Simulation summary

| crystal | space group | system | method | remark | result |
|---|---|---|---|---|---|
| polar orthorhombic (Pca21) Hf$_{0.75}$Zr$_{0.25}$O$_{2}$ with Sc on 12.5% of the cation sites and compensating vacancies on 3.12% of the O sites | - | stress-free, Hf$_{21}$Zr$_{7}$Sc$_{4}$O$_{62}$ SQS supercell, one configuration | GGA-PBEsol | not checked against measurements | calculated band gap (counting any defect levels) 3.79 eV |
| amorphous multicomponent oxide with In, Ga and Zn cations in a mole ratio of 4:1:1 | - | In atom (neighbours O at 2.07, 2.11, 2.22, 2.22, 2.26 and 2.30 Å; nearest metal Ga at 3.06 Å; 2.69 Å from the defect) at interstitial H (charge +1; as a hydroxyl; nearest metals In at 2.4 Å, In at 2.6 Å, In at 2.7 Å, Ga at 2.8 Å and Ga at 2.8 Å) | r2SCAN ΔSCF | not checked against measurements; a learned potential made the glass; includes a lasting rearrangement of the glass; without the cell's charged background, about 0.2 eV higher per unit of positive charge | core-level In 3d binding-energy shift (relative to its element's mean in the defect-free film) 0.23 eV |
| gaseous SeH(NHtBu)⁻ | - | doublet, in loosely held pieces, anion of: (tert-butylamido)hydridoselenium | ωB97X-D3(BJ) | - | Hirshfeld charge on the Se atom -0.73 e; Hirshfeld spin population on the Se atom 0.00 |
| amorphous In-Zn mixed oxide with a molar In-to-Zn ratio of 2:1 | - | O atom (neighbours In at 2.12 Å (which has 5 O), In at 2.13 Å (3 O), Zn at 2.19 Å (5 O), In at 2.23 Å (6 O); 2.92 Å from the defect) at an O vacancy with one H 2.7 Å away (charge 0; as H on metal; the missing O was bonded to 3 In; the metals nearest to the vacant site are In at 1.7 Å, Zn at 2.4 Å, In at 2.5 Å, Zn at 2.5 Å and Zn at 3.2 Å) | HSE06 on r2SCAN geometries | not checked against measurements; a learned potential made the glass; the structure isn't a minimum in HSE06; it may ionize in a larger cell; this form is never the stable one in HSE06 | isotropic ¹⁷O hyperfine coupling -23.0 MHz; principal ¹⁷O hyperfine value (smallest in size) -15.9 MHz; principal ¹⁷O hyperfine value (middle in size) -16.0 MHz; principal ¹⁷O hyperfine value (largest in size) -37.1 MHz |
| bixbyite In$_{2}$O$_{3}$ | - | O$_{\mathrm{i}}$–Mo$_{\mathrm{In}}$, charge-state-specific ground-state geometry | HSE | the supercell may bias an open shell's anisotropy; not checked against measurements | slope of the formation energy with tensile biaxial strain in the (001) plane (charge 0, minimum over orientations) -24 meV/%; slope of the formation energy with tensile biaxial strain in the (001) plane (charge 0, maximum over orientations) -9 meV/%; slope of the formation energy with tensile strain under uniaxial stress along [110] (charge 0, minimum over orientations) -44 meV/%; slope of the formation energy with tensile strain under uniaxial stress along [110] (charge 0, maximum over orientations) 38 meV/% |
| amorphous multicomponent oxide with In, Ga and Zn cations in a mole ratio of 2:3:1 | - | O atom (bonded to 1 In, 2 Ga and 1 Zn; 2.75 Å from the defect) at an O vacancy with one H 2.9 Å away (charge -1; as H on metal; the missing O was bonded to 1 In and 2 Ga; the metals nearest to the vacant site are Ga at 1.4 Å, Ga at 1.6 Å, In at 2.2 Å, Ga at 2.8 Å and Ga at 3.5 Å) | HSE06 on r2SCAN geometries | such values missed their lab check; a learned potential made the glass; metals trap two of the electrons, and in HSE06 such forms are almost never as stable as charge +1 | quadrupole coupling C_Q of ¹⁷O -3.10 MHz |
| hydroxylated α-Al$_{2}$O$_{3}$(0001) with 15.3 bridging OH per nm² | - | reaction O-AlMeCl* + O → O-AlCl(CH2)* + OH (hydrogen abstraction by a radical; following O-H* + AlMe2Cl → O-AlMeCl* + CH4; the grafted Al is bonded to one O and two OH of the surface), in-plane supercell area of 1.37 nm² | r2SCAN+rVV10 | no other adsorption site was searched | zero-point correction to the adsorption energy before reaction 0.03 eV |
| outward diffusion of S at the Al-terminated Al3Ta(110) surface | - | 1.4 S atoms/nm², from its most stable site 2.15 to 5 Å deep to that on the surface | rev-vdW-DF2 | not checked against measurements; metastable, as a structure with a displaced host atom lies over 1 eV lower; the saddle leads to a state with a displaced host atom; not the effective barrier, as the route passes a lower minimum that would trap the atom | energy of the saddle point relative to the starting site (without zero-point energy) 0.67 eV |
| In on Si's site with added H near the interface of pseudomorphic Si0.75Ge0.25 on Si(001) | - | 3.4 Å from interface 1 on the Si side | HISS | one site in one model; a metastable level in HSE06; the passivant doesn't stay bonded at the defect; the same calculation in HSE06 missed its lab check | transition level above valence band of Si0.75Ge0.25 (-1/-2) 0.75 eV |
| intermediate in aqueous Br$_{2}$ oxidation of the Zn-Se bond in the Zn(OH)(H$_{2}$O)$_{2}$-SeH ZnSe cluster model | - | 3 further explicit waters, etchant at 1 mol/L, multistep oxidation; at this point: with the bond whole and no new group other than water on the metal | B3LYP-D4/C-PCM | - | Zn-Se distance (bond to the leaving group) 2.497 Å |
| Si–As bond cleavage in SiF$_{3}$–AsH$_{2}$ (cluster model of As-doped Si) by aqueous OH⁻ | - | microsolvated by 3 extra waters, 1 mol/L etchant, associative route | DLPNO-CCSD(T)/CBS//B3LYP-D4 plus ωB97M-V/SMD solvation | this method missed its lab check; in ωB97M-V/SMD it lies below a neighboring minimum, so is no barrier from that side | Gibbs energy of the third transition state relative to the separated reactants (H transfer, 25 °C) -30.2 kJ/mol; Gibbs energy of the fourth transition state relative to the separated reactants (H transfer, 25 °C) -20.7 kJ/mol |
| CuAl2 | I4/mcm | free-standing 1.1 nm thick (100) film, 11 atomic layers, both faces Al-terminated and cut 1.09 Å above the next Al layer, with 3.5 F atoms/nm² adsorbed in an ordered layer on the top face, 300 K, current along [010] | r²SCAN | not checked against measurements; partly reconstructed from the ideal cut | ballistic conductance per width 10.1 G₀/nm; ballistic conductance per cross-sectional area 0.713 ×10¹⁵ S/m²; ratio to the bulk's ballistic conductance per area 0.768; ratio to the bulk's conductivity (at the same constant relaxation time) 0.597; ratio to the clean film's ballistic conductance (along the same crystal direction) 0.868 |
| otherwise H-covered GaN(0001) surface at −3.0% biaxial in-plane strain | - | reaction NH3(g) + CH3* → NH2* + CH4(g) (exchange with a surface group; the molecule's H atom bonds to the surface group's C atom, and the rest of the molecule stays on the surface) at a surface Ga atom, H on 3 of every 4 surface atoms, including a neighbouring Ga, 0.99 nm² slab cell | transition-state theory on r2SCAN+rVV10 | not checked against measurements | log10 of the rate of crossing the barrier in s⁻¹ (from the gas at 1 Torr, per free site, 700 °C) 4.2; log10 of the rate of crossing the barrier in s⁻¹ (from the gas at 1 Torr, per free site, 900 °C) 3.9; log10 of the rate of crossing the barrier in s⁻¹ (from the gas at 1 Torr, per free site, 1100 °C) 3.7; log10 of the rate constant of crossing the barrier in s⁻¹ (from the adsorbed state, 700 °C) 5.9; log10 of the rate constant of crossing the barrier in s⁻¹ (from the adsorbed state, 900 °C) 7.2; log10 of the rate constant of crossing the barrier in s⁻¹ (from the adsorbed state, 1100 °C) 8.0 |
| (001)-oriented polar orthorhombic Hf$_{0.5}$Zr$_{0.5}$O$_{2}$ (space group Pca2_1) between short-circuited nitrogen-terminated TiN(111) electrodes | - | 8 cation planes thick, ordered alloy, rock-salt TiN strained to fit the film, abrupt single-domain model, polarization counted from cubic fluorite, with 1/2 H added for each outermost cation at its top interface, polarized away from the top interface, at the interface that the polarization points toward | r2SCAN+rVV10 | not checked against measurements; an electrode reconstructed; the film reconstructed here | areal density of contacts from the film's Zr to the electrode's N 7.6 per nm²; shortest length of contacts from the film's Zr to the electrode's N 2.26 Å; mean length of contacts from the film's Zr to the electrode's N 2.53 Å; areal density of contacts from the film's Zr to the electrode's Ti 11.4 per nm²; shortest length of contacts from the film's Zr to the electrode's Ti 3.12 Å; mean length of contacts from the film's Zr to the electrode's Ti 3.47 Å |
| SiO$_{2}$ (amorphous, F coverage 4.1 nm⁻²) | - | etch step (*O)SiF3 + HF(g) + HF(g) → *OH + HF(g) + SiF4(g) (HF breaking the last Si-O back bond, with a second HF as the proton's relay; once the site has reacted with 2 HF), surface Si with pre-reaction bonds to F of 1.56, 1.57 and 1.57 Å and to O of 1.60 Å, of which the 1.60 Å one breaks, lateral cell area 1.45 nm² | HSE06-D3(BJ)//r2SCAN+rVV10 with a ωB97M-V cluster correction | not checked against measurements; one patch of a glass that a learned potential made; one site of one small amorphous model; the surface is metastable, as it has a lower form | co-adsorption energy of both molecules before reaction (negative if bound) -0.93 eV; reaction energy (from the separated reactants to the separated products) 0.01 eV; reaction energy (from the separated reactants to the adsorbed products, before desorption) -0.51 eV; desorption energy of both gaseous products 0.52 eV |
| amorphous Ru$_{60}$Ta$_{15}$C$_{25}$ (a-Ru$_{60}$Ta$_{15}$C$_{25}$) | - | melt-quench model, fixed atomic positions | LDA + Kubo-Greenwood on PBEsol geometries | the same calculation in r2SCAN missed its lab check on glasses; some light atoms bonded to each other; a learned potential made the glass | residual resistivity 137 μΩ cm |
| complex of one oxygen vacancy and 2 hydrogen atoms near the interface of orthorhombic-phase HfO$_{2}$(100) on amorphous SiO$_{2}$ | - | 0.7 Å from interface 1, on the orthorhombic HfO$_{2}$ side | HSE | one site in one model; a lower state of another sort isn't counted; the passivant doesn't stay bonded at the defect; its depth differs with its charge; not checked against measurements | binding energy (positive if bound) relative to 2 free H atoms (Fermi level at the VBM of orthorhombic HfO2) 10.28 eV |
| short-circuited TiN(111)/wz-Al$_{0.67}$Sc$_{0.33}$N(0001)/TiN(111) heterostructure with each electrode terminated by its Ti plane | - | 8 cation planes thick, ordered alloy with zigzag chains of the rarer cation, rock-salt TiN strained to fit the film, single domain, with Si in place of all the outermost cations at its top interface, polarized toward the top interface | HSE06 band edges on the r2SCAN+rVV10 line-up | this method missed its lab check; the electrode is strained by up to 5.6% | electron barrier (interface that the polarization points away from) 0.99 eV; electron barrier (interface that the polarization points toward) 2.24 eV; hole barrier (interface that the polarization points away from) 3.23 eV; hole barrier (interface that the polarization points toward) 1.98 eV |
| Hf$_{0.5}$Zr$_{0.5}$O$_{2}$ on SiO$_{2}$ (both amorphous) | - | O atom (bonded to 3 Zr at 2.02 to 2.12 Å; 2.8 Å from the defect's centre; 5.6 Å into the amorphous Hf0.5Zr0.5O2 from the interface) at interstitial H (charge -1; 3.0 Å into the amorphous Hf0.5Zr0.5O2 from the interface) in a stack | HSE | one small model of the interface | intrinsic-atomic-orbital (IAO) charge of O (ground state) -0.75 e |
| Au interface diffusion at the Ir(111) ∥ α-quartz SiO$_{2}$(0001) CSL interface (O-terminated) | - | 13:4 lattice match, 13.9° rotation, strains of -0.4% and -0.4% in SiO$_{2}$ | GGA-PBEsol | the same calculation in r2SCAN missed its lab check; an idealized interface | segregation energy from its most stable site in bulk Ir (negative if bound) -1.49 eV |
| A-type La$_{2}$O$_{3}$ | - | Cr$_{\mathrm{La}}$, spin-polarized, total moment 1 μB at charge state +2 and 2 μB at charge state +1 | DD-r2SCAN | such values missed their lab check | vertical emission energy if radiative (electron capture at charge +2) 3.21 eV; vertical photoionization energy (electron release from charge +1) 5.77 eV |
| diamond cubic Si | Fd-3m | C on Si's site next to S on Si's site, net spin 1 μB at charge +1 and 0 μB at charge 0 | DD-r2SCAN | - | mass-weighted displacement ΔQ between the charge states (+1/0) 0.81 amu^½ Å; largest displacement of an atom between the charge states (+1/0) 0.06 Å |
| (111) surface of palladium carrying 3.8 Br per nm² on the terrace | - | etch step *PdBr + *Br → PdBr2(g) (the Pd is an adatom, and takes Br from the terrace), surface area of 1.05 nm² per cell | rev-vdW-DF2//r2SCAN+rVV10 | not checked against measurements; its electronic state is in doubt | reaction energy (to the adsorbed products, before desorption) -0.34 eV; reaction energy (to the adsorbed product in its lowest form found) -0.41 eV |
| near-interfacial V_O defect containing 2 added F atoms, a-ZrO$_{2}$ on a-Al$_{2}$O$_{3}$ | - | 0.1 Å into the a-Al$_{2}$O$_{3}$ from interface 1 | HSE | one site in one model; a metastable level; the glass itself may hold the carrier; a nearby site is lower; a lower state of another sort isn't counted; includes a wider rearrangement of the stack; involves a charge at which the stack's own anions bond to each other; its depth differs with its charge; this method missed its lab check | transition level above valence band of amorphous ZrO2 (+2/+1) 0.99 eV |
| GaP | - | Rh$_{\mathrm{Ga}}$, spin-polarized, total moment 0 μB at charge state +2 and 1 μB at charge state +1 | r²SCAN | one charge would lose its carrier to a band; such energies were too low in their lab check | vertical emission energy if radiative (electron capture at charge +2) 1.69 eV; vertical photoionization energy (hole release from charge +2) 0.15 eV |
| AlN | - | O$_{\mathrm{N}}$–Ge$_{\mathrm{Al}}$, charge +1, spin 1/2, about Cs symmetry, nucleus: Al with 1 O at 1.83 Å and 3 N at 1.86 to 1.89 Å, 3.29 Å from the atom with the most spin, mean of 2 alike | r2SCAN on HSE06 geometries | this charge is never the stable one | quadrupole coupling eQVzz/h of ²⁷Al 7.32 MHz; net spin on the atom (in its Voronoi cell) 0.004 electrons |
| amorphous In-Zn mixed oxide with a molar In-to-Zn ratio of 5:1 | - | O atom (of a hydroxyl; neighbours In at 2.23 Å (which has 5 O), In at 2.23 Å (5 O), In at 2.27 Å (6 O); H at 0.988 Å; 0.99 Å from the defect) at interstitial H (charge +1; as a hydroxyl; nearest metals In at 2.6 Å, In at 2.8 Å, In at 2.9 Å, In at 2.9 Å and In at 3.1 Å), convolved with a 1 eV broadening function, energies calibrated on the observed peak of ZnO | LAK with a full core hole on r2SCAN geometries | such values missed their lab check; a learned potential made the glass | onset of the O K-edge absorption (where the cross-section reaches 0.25 Mb) 533.52 eV; centroid of the O K-edge absorption (over 528 to 548 eV) 539.33 eV; peak energy of the O K-edge absorption (1st of 3 peaks) 535.6 eV; peak energy of the O K-edge absorption (2nd of 3 peaks) 537.6 eV; peak energy of the O K-edge absorption (3rd of 3 peaks) 545.6 eV |
| pristine (110) face of RuAl | - | ordered monolayer of the sulfonic acid C4H10O3S (R-SO3H → RSO3* + ½ H2, R = butyl), 2-molecule cell, 3.19 molecules/nm² | r2SCAN+rVV10 on rev-vdW-DF2 geometries | this kind of calculation missed its lab check; r2SCAN+rVV10's magnetism here may be an artefact; such changes were mostly too negative | change in work function on coating -2.05 eV |
| gaseous Mn(iPr-amd)2 | - | name: bis(N,N'-diisopropylacetamidinato)manganese | PBE0-D3(BJ)//ωB97X-D3(BJ) | not checked against measurements; the ion is at best metastable | adiabatic electron affinity -0.56 eV; anion vertical detachment energy 0.61 eV |
| MoP (50$\bar{5}$1) twin boundary (WC type) | - | - | r2SCAN + Landauer transport | this method missed its lab check on pure metals' clean boundaries; a lower structure may exist; may not be converged | specific resistance 2.31 fΩ m²; mean electron reflection probability 58.3 %; Landauer conductance per area 0.2527 ×10¹⁵ S/m² |
| Cu$_{2}$O | #224 | V$_{\mathrm{O}}$–N$_{\mathrm{O}}$, charge 0, Cs but nearly C2v symmetry, local vibrational mode: the 2nd highest of 3 | r²SCAN | its lab check passed, but had no case like this; a nearby empty level may soften the modes too much | harmonic wavenumber 696 cm-1; harmonic wavenumber (¹⁵N in place of ¹⁴N at the defect's N) 678 cm-1 |
| Cd-doped GaP (F-43m, 6.25% of Ga sites substituted, 1.5×10²¹ cm⁻³) | - | periodically repeated neutral dopants, lattice constants fixed at the undoped r2SCAN values, no SOC | TASK on r2SCAN geometries | not checked against measurements | Fermi level below the valence band edge (undoped host with as many holes in jellium) 0.353 eV |